DFT results

WMoSe4 [P-6m2], -0.75% biaxial strain in the (0001) plane by GFN1-xTB (tight binding) → average volume per atom 19 Å³/atom